First-principles data

formula & functional & remark & result \\
\hline
a-Ga$_{13}$Ge$_{19}$S$_{68}$ & a learned potential & - & density 2.687 g/cm³; number density 36.24 atoms/nm³; mean coordination 2.701 \\
a-(SiO$_2$)$_{0.876}$(Al$_2$O$_3$)$_{0.124}$ & DFT-r2SCAN & a learned potential made the glass & static dielectric constant 4.40 \\
a-Mo$_{37}$W$_{13}$B$_{40}$N$_{10}$ & DFT-r2SCAN & a learned potential made the glass & density 9.687 g/cm³; mean bond length 2.473 Å; formation energy -0.0823 eV/atom \\
a-Si$_{73}$N$_{27}$ (at.%, density 2.443 g/cm³) & r2SCAN+rVV10 & a learned potential made the glass & Young's modulus 139 GPa; mean coordination 3.72; mean bond length 2.103 Å; formation energy -0.284 eV/atom; pressure -1.9 GPa \\
a-Si$_{0.62}$La$_{0.17}$B$_{0.16}$Y$_{0.05}$O$_{0.905}$N$_{0.603}$ & DFT-r2SCAN & a learned potential made the glass & static dielectric constant 10.1 \\
a-(La$_2$O$_3$)$_{0.427}$(Nb$_2$O$_5$)$_{0.162}$(HfO$_2$)$_{0.291}$(Bi$_2$O$_3$)$_{0.12}$ & r2SCAN with HSE06's shift & a learned potential made the glass & computed Tauc gap 4.16 eV; refractive index at 633 nm 2.128 \\
amorphous Ga25Si15Se60 & DFT-r2SCAN & a learned potential made the glass & static dielectric constant 10.2 \\
a-As$_{40}$Te$_{10}$Se$_{45}$S$_5$ & DFT-r2SCAN & a learned potential made the glass & static dielectric constant 13.4 \\
amorphous Si10As5Te50S35 & r2SCAN+rVV10 & a learned potential made the glass & density 4.243 g/cm³; Young's modulus 15.2 GPa; mean coordination 2.32; mean bond length 2.471 Å; formation energy -0.125 eV/atom \\
amorphous Si50Mg28Al22 oxide & r2SCAN+rVV10 & a learned potential made the glass & density 2.731 g/cm³; Young's modulus 92.1 GPa; mean coordination of the cations 4.31; mean bond length 1.794 Å; formation energy -3.02 eV/atom \\
a-C$_{84}$H$_{16}$ (at.%, density 2.603 g/cm³) & r2SCAN+rVV10 & a learned potential made the glass & Young's modulus 400 GPa; mean coordination 3.37; mean bond length 1.472 Å; formation energy 0.437 eV/atom; pressure 14 GPa \\
a-Ga$_{13}$Ge$_{25}$Sb$_{32}$S$_{30}$ & r2SCAN+rVV10 & a learned potential made the glass & density 4.819 g/cm³; Young's modulus 44.2 GPa; mean coordination 3.24; mean bond length 2.540 Å; formation energy -0.165 eV/atom \\
amorphous aluminum silicon yttrium titanium oxide (Si/(Al+Si+Y+Ti) = 0.275, Y/(Al+Si+Y+Ti) = 0.26, Ti/(Al+Si+Y+Ti) = 0.06) & a learned potential & - & density 3.418 g/cm³; number density 77.01 atoms/nm³; mean coordination of the cations 4.884 \\
a-Sb$_{55}$P$_{15}$Te$_{30}$ & r2SCAN with HSE06's shift & a learned potential made the glass & refractive index at 1550 nm 5.718 \\
a-(ZrO$_2$)$_{0.75}$(Nb$_2$O$_5$)$_{0.25}$ & DFT-r2SCAN & a learned potential made the glass & static dielectric constant 24.4 \\
amorphous Ge18Si18Te64 & r2SCAN with HSE06's shift & a learned potential made the glass; this method failed a lab check: Tauc gap, between like materials & computed Tauc gap 0.695 eV \\
a-Si$_{11}$Te$_{39}$S$_{50}$ & r2SCAN+rVV10 & a learned potential made the glass & density 3.726 g/cm³; Young's modulus 14.5 GPa; mean coordination 2.33; mean bond length 2.387 Å; formation energy -0.121 eV/atom \\
a-Ga$_{28}$In$_5$As$_{22}$Se$_{45}$ & r2SCAN with HSE06's shift & a learned potential made the glass; this method failed a lab check: Tauc gap, between like materials & computed Tauc gap 1.41 eV \\
a-B$_{59}$N$_{30}$H$_{11}$ (at.%, density 1.821 g/cm³) & DFT-r2SCAN & a learned potential made the glass & static dielectric constant 5.71 \\
a-(ZnO)$_{0.56}$(SiO$_2$)$_{0.24}$(WO$_3$)$_{0.2}$ & r2SCAN with HSE06's shift & a learned potential made the glass & computed Tauc gap 4.41 eV; refractive index at 633 nm 1.784 \\
amorphous Zr80Hf10Si10 & DFT-r2SCAN & a learned potential made the glass & density 7.007 g/cm³; mean coordination 12.1; mean bond length 3.152 Å; formation energy -0.0765 eV/atom \\
a-Ge$_{30}$Si$_5$Te$_{20}$S$_{45}$ & r2SCAN+rVV10 & a learned potential made the glass & density 3.613 g/cm³; Young's modulus 19.5 GPa; mean coordination 2.69; mean bond length 2.354 Å; formation energy -0.229 eV/atom \\
a-(SiO$_2$)$_{0.974}$(Al$_2$O$_3$)$_{0.026}$ & DFT-r2SCAN & a learned potential made the glass & formation energy -2.914 eV/atom \\
amorphous Si57Al27Y16 oxynitride with 35% N & DFT-r2SCAN & a learned potential made the glass & static dielectric constant 9.51 \\
a-Hf$_{0.7}$Sc$_{0.3}$O$_{0.74}$N$_{0.74}$ & DFT-r2SCAN & a learned potential made the glass & static dielectric constant 23.7 \\
a-In$_{14}$Ge$_{50}$Te$_{36}$ & r2SCAN with HSE06's shift & a learned potential made the glass; this method failed a lab check: Tauc gap, between like materials & computed Tauc gap 0.284 eV \\
Fe$_{41}$Ni$_{30}$Zr$_7$B$_{22}$ metallic glass & DFT-r2SCAN & a learned potential made the glass & density 7.595 g/cm³; mean coordination 11.9; mean bond length 2.473 Å; formation energy -0.0948 eV/atom \\
a-(HfO$_2$)$_{0.701}$(Nb$_2$O$_5$)$_{0.234}$(Y$_2$O$_3$)$_{0.065}$ & DFT-r2SCAN & a learned potential made the glass & static dielectric constant 21.6 \\
a-(TiO$_2$)$_{0.675}$(Bi$_2$O$_3$)$_{0.325}$ & r2SCAN+rVV10 & a learned potential made the glass & density 6.675 g/cm³; Young's modulus 73.5 GPa; mean coordination of the cations 5.64; mean bond length 2.143 Å; formation energy -2.44 eV/atom \\
amorphous Ti55La45 oxide & r2SCAN+rVV10 & a learned potential made the glass & density 5.186 g/cm³; Young's modulus 99.3 GPa; mean coordination of the cations 6.40; mean bond length 2.236 Å; formation energy -3.58 eV/atom \\
a-(TiO$_2$)$_{0.675}$(Bi$_2$O$_3$)$_{0.25}$(BaO)$_{0.075}$ & r2SCAN+rVV10 & a learned potential made the glass & density 6.252 g/cm³; Young's modulus 75.8 GPa; mean coordination of the cations 5.75; mean bond length 2.177 Å; formation energy -2.61 eV/atom \\
amorphous Ge33Se47Te20 & r2SCAN with HSE06's shift & a learned potential made the glass & refractive index at 1550 nm 2.860 \\